{"formula": "Ca₂GeO₄", "sg": "I4₁/acd, No. 142", "xc": "r²SCAN", "clamped-ion permittivity ε_∞ computed with the r2SCAN functional": 3.69}
{"formula": "Ag2BeGeSe4", "sg": "I-4", "xc": "r²SCAN", "clamped-ion permittivity ε_∞ computed with the r2SCAN functional": 8.06}
{"formula": "BaO₆TeZr", "sg": "P3̄1c, No. 163", "xc": "r²SCAN", "clamped-ion permittivity ε_∞ computed with the r2SCAN functional": 3.37}
{"formula": "HoO₆Sr₂Ta", "sg": "Fm3̄m, No. 225", "xc": "r²SCAN", "clamped-ion permittivity ε_∞ computed with the r2SCAN functional": 4.04}
{"formula": "BeCl₄Li₂", "sg": "Pnma, No. 62", "xc": "r²SCAN", "clamped-ion permittivity ε_∞ computed with the r2SCAN functional": 2.73}
{"formula": "InSbS4", "sg": "P2/m", "xc": "r²SCAN", "clamped-ion permittivity ε_∞ computed with the r2SCAN functional": 7.62}
{"formula": "AgHg2GaTe4", "sg": "I-42m", "xc": "r²SCAN", "clamped-ion permittivity ε_∞ computed with the r2SCAN functional": 13.02}
{"formula": "CaGa2Te4", "sg": "Cccm", "xc": "r²SCAN", "clamped-ion permittivity ε_∞ computed with the r2SCAN functional": 8.70}
{"formula": "O₁₆Sr₂Zr₇", "sg": "R3̄, No. 148", "xc": "r²SCAN", "clamped-ion permittivity ε_∞ computed with the r2SCAN functional": 4.47}
{"formula": "BiCuP₂Te₆", "sg": "R3̄, No. 148", "xc": "r²SCAN", "clamped-ion permittivity ε_∞ computed with the r2SCAN functional": 15.30}
{"formula": "Na₂Te₃Zr", "sg": "C2/m, No. 12", "xc": "r²SCAN", "clamped-ion permittivity ε_∞ computed with the r2SCAN functional": 8.73}
{"formula": "Cu2CdSiTeSe3", "sg": "Cm", "xc": "r²SCAN", "clamped-ion permittivity ε_∞ computed with the r2SCAN functional": 9.08}